Task: estimate the HSE06 hybrid DFT result for P on Si's site next to interstitial C in 4H-SiC in P63mc (4H polytype, charge +1, spin 1, on the hexagonal site of Si, about Cs symmetry).
Answer: spin population summed over all C atoms 1.65 electrons, spin population summed over all P atoms 0.09 electrons and spin population summed over all Si atoms 0.26 electrons

Task: estimate the HSE06-D3(BJ)//r²SCAN+rVV10 with a ωB97M-V cluster correction result for the etch step (*O)3Si(SH) + HCl(g) → (*O)3SiCl + H2S(g) (HCl replacing SH) on α-cristobalite SiO2(101) with 4.9 single silanols per nm² (1.63 nm² cell) (remark: not checked against measurements).
Answer: adsorption energy ΔE_ads of the unreacted species (more negative = more strongly bound) -0.29 eV, overall reaction energy (isolated reactants to isolated products) -0.27 eV, energy of the adsorbed products relative to the separated reactants -0.73 eV and desorption energy of the gas-phase product 0.46 eV

Task: estimate the PBEsol ΔSCF on r²SCAN+rVV10 geometries result for a C atom (bonded to 3 H and Pt; 5.4 Å above the adsorbate-free surface's top heavy atom) of intact adsorbed Pt(MeCp)Me3 on p(2×2)-O/Ir(111) (0.25 ML, fcc hollow) (surface concentration Γ = 0.98 nm⁻²) (remark: not checked against measurements; a charge-transfer final state, so the main line may lie higher).
Answer: C 1s core-electron binding energy shift ΔCEBE relative to C with 3 H and Pt as bonded neighbours in Pt(MeCp)Me3 vapour, after adding the work function of the surface without the adsorbate 0.47 eV

Task: estimate the HSE06-D3(BJ)//r²SCAN+rVV10 result for the ligand transfer F* + BCl3 → Cl* + BFCl2, which hands Cl to a top Hf atom (originally bonded to 5 F and 3 O; already with 2 Cl in place of as many F; already 2.8 Å from its original site) on fluorinated monoclinic HfO2(-111), with 18.3 F per nm² (1.31 nm² cell) (remark: not checked against measurements; the starting surface has a lower form; the surface is metastable, as it has a lower form).
Answer: adsorption energy E_ads prior to reaction, with negative values for exothermic adsorption -0.69 eV and ΔE (separated reactants → separated products, most stable surface structure found) -0.50 eV